Computed values

Si₂H₆ on θ-TaN(0001) with a full NH layer in place of the next N layer, undissociated, 1.12 molecules/nm² by r2SCAN+rVV10 (remark: an idealized termination; some Bader basins are ill defined) -> Bader net charge on the adsorbed molecule or its fragments 0.00 e
one Cu atom on suspended single-layer 1H-MoSe₂ with two adjacent Se2 double vacancies, each an empty column by HSE06+rVV10 on r2SCAN+rVV10 geometries (remark: not checked against measurements; leaving the opening costs more) -> penetration barrier through the sheet from the landing site 1.46 eV
gas-phase reaction [BeMe2]2 → 2 BeMe2 by a collision-limit estimate on r2SCAN-D4//PBE0-D3(BJ) (remark: not checked against measurements) -> log10 of an upper bound on the high-pressure rate constant in s⁻¹ at 200 °C 9.0, log10 of an upper bound on the high-pressure rate constant in s⁻¹ at 300 °C 10.5, log10 of an upper bound on the high-pressure rate constant in s⁻¹ at 400 °C 11.5
ScF₃(100) (5-fold-coordinated site), reaction Sc* + 3 F* + 2 H(Me2amd)(g) → Sc vacancy + ScF(Me2amd)2(g) + 2 HF(g) (Me2amd = N,N'-dimethylacetamidinate) at a top Sc atom (originally bonded to 5 F), simulation cell with a 1.62 nm² cross-section parallel to the surface by rev-vdW-DF2//r2SCAN+rVV10 (remark: r2SCAN+rVV10 missed its lab check on which materials etch; the vacancy's form may be peculiar to r2SCAN+rVV10) -> overall reaction energy per removed atom 5.53 eV
a free-standing (100) film of 6 cation layers cut from polar orthorhombic (Pca21) ZrO2, polar axis c, with 1 × (O added as a peroxide) on each face per 26 Å² cell by r2SCAN on r2SCAN+rVV10 geometries (remark: not checked against measurements; it may have no barrier to the lower form; only metastable) -> surface energy per unit area (mean of both faces, relative to the crystal and free O2 at 0 K) 1.54 J/m2, ΔE vs. bulk m-phase (P21/c) and free O₂ at 0 K 463.5 meV per cation, oxygen adsorption energy E_ads per adatom in the peroxo configuration, with respect to the clean film and O₂ (exothermic if negative) 0.064 eV, magnitude of the vacuum-level step across the film 0.00 eV
amorphous In-Ga-Zn oxide (In:Ga:Zn = 5:1:6), In atom (bonded to 6 O at 2.19 to 2.42 Å), defect-free, quenched sample 3 by LAK on r2SCAN geometries (remark: such values missed their lab check, which had only other elements; a learned potential made the glass) -> C_Q(¹¹⁵In) 106 MHz
hydroxylated α-cristobalite SiO₂(101) (single silanols, 4.9 OH/nm²), Cl atom (in Cl2H2HfN; bonded to Hf; one of 2 alike) of the adsorbed product of the step O-HfCl3* + NH3 → O-HfCl2(NH2)* + HCl (earlier: HfCl4 binds at O-H and loses Cl as HCl), adsorbate coverage of 0.61 per nm² by HSE06 ΔSCF on r2SCAN+rVV10 geometries (remark: not checked against measurements; the product may have lower forms) -> ΔBE(Cl 2p3/2) vs. Cl bonded to Hf in HfCl₄(g) -1.36 eV
low-density a-InGaZnO₄ (ρ = 5.24 g/cm³), O atom (neighbours Zn at 1.87 Å (which has 3 O), Zn at 1.98 Å (4 O), Zn at 2.08 Å (4 O), In at 2.20 Å (3 O); 2.55 Å from the defect) at an O vacancy (charge 0; the missing O was bonded to 3 In and 1 Zn; nearest metals In at 1.5 Å, In at 2.0 Å, Zn at 2.8 Å, In at 2.8 Å and In at 3.3 Å) by DFT-r2SCAN (remark: such values missed their lab check; a learned potential made the glass) -> ¹⁷O quadrupolar coupling constant C_Q -2.24 MHz, quadrupolar asymmetry parameter ηQ 0.79
the hcp Ru(0001) / AlAu2-terminated P21/m AuAl(101) junction, listed from the bottom up, matched at 10:2 surface cells, strained by up to 2.7%, each crystal's close-packed rows turned from the last one's by 8° by DFT-r2SCAN (remark: an idealized interface) -> interlayer spacing between the lower Ru and the upper AuAl 2.34 Å, minimum Ru-Al interatomic distance, lower Ru to upper AuAl 2.53 Å, minimum Ru-Au interatomic distance, lower Ru to upper AuAl 2.69 Å
Hf₀.₅Zr₀.₅O₂ in the tetragonal P42/nmc phase with 6.25% silicon substitution on the cation sublattice, epitaxial constraint: polar phase (111), biaxial strain 0%, orientation of lowest energy for this phase, 1 SQS, Hf₁₅Zr₁₅Si₂O₆₄ by r2SCAN+rVV10 (remark: the tetragonal cell is distorted, and is tetragonal only on average) -> ECN of O 2.9, mean O bond length 2.070 Å
clean Ru(0001), TiCl4 adsorbed on a full inhibitor layer of (dimethylamino)trimethylsilane (bound by SiMe3(NMe2) → SiC5H14N* + ½ H2; 1.9 per nm²), less one molecule per cell,, cell footprint 1.57 nm² by r2SCAN+rVV10 -> d_min(Cl_molecule–Ru_surface) 2.55 Å, d_min(Ti_molecule–Ru_surface) 2.17 Å, vertical position of the precursor's Ti atom relative to the topmost non-hydrogen atom of the unperturbed layer, positive above -2.5 Å, net QTAIM (Bader) charge of the adsorbed species -0.92 e
In₂O₃ with an amorphous structure, In atom (bonded to 5 O; to 6 O without the defect; 2.63 Å from the defect) at an O vacancy holding one H (charge +1; as H on metal; the missing O was bonded to 4 In; nearest metals In at 2.2 Å, In at 2.2 Å, In at 2.4 Å, In at 2.6 Å and In at 3.6 Å) by HSE06 on r2SCAN geometries (remark: such values missed their lab check, which had only other elements; a learned potential made the glass; includes a lasting rearrangement of the glass) -> C_Q(¹¹⁵In) 203 MHz